[PBEsol] tetragonal sodium niobium oxide (Na₃NbO₈) (space group I-42m) (remark: doubtful): harmonic mean of the directional hole effective masses = 4.591 m_e
[r2SCAN] KSrHfBiO6 (space group F-43m), +2.25% biaxial strain in the (001) plane, other dimensions held (remark: doubtful): harmonic mean of the directional hole effective masses = 1.411 m_e
[LAK] hexagonal InGaO₃, constrained to the LuGaO₃ lattice: harmonic mean of the directional hole effective masses = 1.553 m_e
[GFN1-xTB (tight binding)] 6H-SiC (space group P63mc), -1% biaxial strain in the (0001) plane: harmonic mean of the directional hole effective masses = 1.020 m_e, strain energy per atom = 3.534 meV/atom, average in-plane stress (σxx + σyy)/2 (tensile > 0) = -5.091 GPa; vs experiment: SiC (6H, P63mc): hole mass = 1 m_e (p-type, Hall measurements)
[PBE] rhombohedral indium gallium aluminum oxide (In₂GaAlO₆) (space group R3), under uniaxial strain of +0.75% in the [0001] direction: harmonic mean of the directional hole effective masses = 1.820 m_e, strain energy per atom = 0.396 meV/atom, uniaxial stress (tension positive) = 1.717 GPa
[revTPSS] rhombohedral LiBiO₃ (lithium bismuthate) (space group R-3c), under 5 GPa pressure (remark: doubtful): harmonic mean of the directional hole effective masses = 2.518 m_e
[PBE] VSeTe, two-dimensional crystal, uniaxially strained by +3% along a shortest lattice vector, transverse dimensions unchanged (remark: doubtful: the gap is so narrow that the bands may be inverted): harmonic mean of the directional hole effective masses = 0.907 m_e
[r2SCAN] Ga6Al2P7As (space group P3m1), +2.25% biaxial strain in the (0001) plane, other dimensions held: harmonic mean of the directional hole effective masses = 0.320 m_e, strain energy per atom = 13.34 meV/atom, average in-plane stress (σxx + σyy)/2 (tensile > 0) = 4.475 GPa
[PBE+D3(BJ)] SbTaCl8 (space group Cmmm), at 0.5 GPa: harmonic mean of the directional hole effective masses = 0.816 m_e
[PW91] cubic Ge₃C₅ (space group P-43m): harmonic mean of the directional hole effective masses = 0.537 m_e
[AM05] trigonal PbZnSSe (space group P3m1) (remark: doubtful): harmonic mean of the directional hole effective masses = 0.722 m_e
[PBE+D3] Zn3Bi2S2Cl8 (space group C2/m): harmonic mean of the directional hole effective masses = 1.586 m_e, Hill-averaged shear modulus GH = 13.84 GPa, Young's modulus E in the Hill approximation = 36.39 GPa, isotropic Poisson ratio (VRH) = 0.315
[PBE+U] orthorhombic Ti₂N₂O (space group Cmc2₁) (remark: doubtful): harmonic mean of the directional hole effective masses = 2.050 m_e
[PW91] monoclinic ordered In₂S₂.₅Se₀.₅ (space group C2): harmonic mean of the directional hole effective masses = 0.668 m_e
[PBEsol] cubic ordered Sc₀.₅In₀.₅N (space group Fd-3m): harmonic mean of the directional hole effective masses = 0.627 m_e, Hill-averaged shear modulus GH = 109.8 GPa, Young's modulus E in the Hill approximation = 277.7 GPa, highest Gamma-point phonon wavenumber of the calculated cell = 585.8 cm^-1, ΔE vs. R-3m order = 3.598 meV/atom, isotropic Poisson ratio (VRH) = 0.264
[TASK] rhombohedral lithium titanium oxide (Li₈TiO₆) (space group R-3): harmonic mean of the directional hole effective masses = 1.376 m_e